HSE06 + SOC predicts that ordered HgTe0.5Se0.25S0.25 (I-42m) has an intrinsic conductivity normalised by the relaxation time τ at 300 K of 0.51 ×10¹⁸ per Ω m s, an intrinsic conductivity normalised by the relaxation time τ at 600 K of 1.5 ×10¹⁸ per Ω m s and an intrinsic conductivity normalised by the relaxation time τ at 900 K of 2.8 ×10¹⁸ per Ω m s.